DFT results

reaction [Cr(C4H4O6)(H2O)4]⁺ ⇌ [Cr(C4H3O6)(H2O)3] + H2O + H⁺ in aqueous solution, ligand, in any protonation state: L-tartrate / r²SCAN-D4/SMD//B3LYP-D4 with no outer waters and a literature proton hydration energy (remark: the same calculation in ωB97M-V/SMD missed its lab check; the method's mean absolute error on like measurements is 4.0 log units) / pKa value at 25 °C: -2.0